{"formula": "an extra O atom in amorphous Ti42Si8N50", "case": "mean over cells, without zero-point energy", "xc": "RPBE on rescaled r2SCAN geometries", "remark": "not checked against measurements; a learned potential made the glass", "lowest site solution energy per atom referenced to gaseous O2 in its triplet state [eV]": -3.95}
{"formula": "an extra Cl atom in amorphous Ta36Si14N50", "case": "in one cell, at the most stable site, with nearby atoms Ta 2.49, Si 2.63, N 2.67, N 2.73, N 2.74, N 2.78, Ta 2.79, N 2.83, N 2.84, Ta 2.84 Å away, without zero-point energy", "xc": "PBEsol on rescaled r2SCAN geometries", "remark": "not checked against measurements; the glass itself settled at a site, which makes this unsure; a learned potential made the glass", "dissolution energy per atom from gaseous Cl2 at the most stable site [eV]": -0.36}
{"formula": "excess fluorine atom in a-Ta4N5", "case": "averaged over supercells, no ZPE correction", "xc": "RPBE on rescaled r2SCAN geometries", "remark": "not checked against measurements; a most stable site has a host atom moved to another place, and a lower one may have been missed; a learned potential made the glass", "dissolution energy per atom from gaseous F2 at the most stable site [eV]": -3.64}
{"formula": "excess hydrogen atom in a-Ti35Si22N43", "case": "one simulation cell, energetically preferred site, three Ti atoms at 1.84, 1.84 and 1.93 Å, ZPE neglected", "xc": "RPBE on rescaled r2SCAN geometries", "remark": "not checked against measurements; a learned potential made the glass", "dissolution energy per atom from gaseous H2 at the most stable site [eV]": -0.06}
{"formula": "an extra Cl atom in amorphous Ti35Si22N43", "case": "mean over cells, without zero-point energy", "xc": "PBEsol on rescaled r2SCAN geometries", "remark": "not checked against measurements; a most stable site has a host atom moved to another place, and a lower one may have been missed; the glass itself settled at a site, which makes this unsure; a learned potential made the glass", "dissolution energy per atom from gaseous Cl2 at the most stable site [eV]": -1.52}
{"formula": "excess oxygen atom in a-TaC", "case": "one simulation cell, energetically preferred site, three Ta atoms at 1.98, 2.12 and 2.25 Å, ZPE neglected", "xc": "DFT-r2SCAN", "remark": "not checked against measurements; the glass itself settled at a site, which makes this unsure; a most stable site has a host atom moved to another place, and a lower one may have been missed; a learned potential made the glass", "lowest site solution energy per atom referenced to gaseous O2 in its triplet state [eV]": -4.41}
{"formula": "excess fluorine atom in a-MoN", "case": "one simulation cell, energetically preferred site, three Mo atoms at 2.12, 2.13 and 2.30 Å, ZPE neglected", "xc": "RPBE on rescaled r2SCAN geometries", "remark": "not checked against measurements; a most stable site has a host atom moved to another place, and a lower one may have been missed; a learned potential made the glass", "dissolution energy per atom from gaseous F2 at the most stable site [eV]": -2.21}
{"formula": "excess nitrogen atom in a-Ta36Si14N50", "case": "in one cell, at the most stable site, with nearby atoms Si 1.74, Si 1.79, Ta 2.16, Ta 2.18 Å away, without zero-point energy", "xc": "DFT-r2SCAN", "remark": "not checked against measurements; a cell of the glass isn't fully settled; a learned potential made the glass", "dissolution energy per atom from gaseous N2 at the most stable site [eV]": -1.97}
{"formula": "excess boron atom in a-MoN", "case": "averaged over supercells, no ZPE correction", "xc": "RPBE on rescaled r2SCAN geometries", "remark": "not checked against measurements; a learned potential made the glass", "solution energy at the most stable site (per atom, from α-rhombohedral B) [eV]": -0.59}
{"formula": "excess fluorine atom in a-Ti35Si22N43", "case": "averaged over supercells, no ZPE correction", "xc": "DFT-r2SCAN", "remark": "not checked against measurements; the glass itself settled at a site, which makes this unsure; a learned potential made the glass", "dissolution energy per atom from gaseous F2 at the most stable site [eV]": -4.40}
{"formula": "an extra H atom in amorphous Ta2N", "case": "in one cell, at the most stable site, with nearby atoms Ta 1.96, Ta 1.97, Ta 2.02 Å away, without zero-point energy", "xc": "DFT-r2SCAN", "remark": "not checked against measurements; a learned potential made the glass", "dissolution energy per atom from gaseous H2 at the most stable site [eV]": -0.49}
{"formula": "an extra H atom in amorphous Mo2C", "case": "in one cell, at the most stable site, with nearby atoms Mo 1.88, Mo 2.01, Mo 2.11, Mo 2.12 Å away, without zero-point energy", "xc": "DFT-r2SCAN", "remark": "not checked against measurements; a learned potential made the glass", "dissolution energy per atom from gaseous H2 at the most stable site [eV]": -0.14}
{"formula": "excess fluorine atom in a-Ru50Ta50", "case": "averaged over supercells, no ZPE correction", "xc": "DFT-r2SCAN", "remark": "not checked against measurements; a learned potential made the glass", "dissolution energy per atom from gaseous F2 at the most stable site [eV]": -2.21}
{"formula": "an extra C atom in amorphous Ta36Si14N50", "case": "in one cell, at the most stable site, with nearby atoms Si 1.94, Si 1.95, Ta 2.12, Ta 2.15, Ta 2.47 Å away, without zero-point energy", "xc": "RPBE on rescaled r2SCAN geometries", "remark": "not checked against measurements; a learned potential made the glass", "solution energy at the most stable site (per atom, from diamond) [eV]": 0.13}
{"formula": "excess oxygen atom in a-W2C", "case": "averaged over supercells, no ZPE correction", "xc": "RPBE on rescaled r2SCAN geometries", "remark": "not checked against measurements; a learned potential made the glass", "lowest site solution energy per atom referenced to gaseous O2 in its triplet state [eV]": -1.53}
{"formula": "an extra Cl atom in amorphous WSi2", "case": "in one cell, at the most stable site, with nearby atoms W 2.40, W 2.47, Si 2.81 Å away, without zero-point energy", "xc": "PBEsol on rescaled r2SCAN geometries", "remark": "not checked against measurements; the glass itself settled at a site, which makes this unsure; a site's energy may be too low, if the glass itself settled; a most stable site has a host atom moved to another place, and a lower one may have been missed; a learned potential made the glass", "dissolution energy per atom from gaseous Cl2 at the most stable site [eV]": 0.91}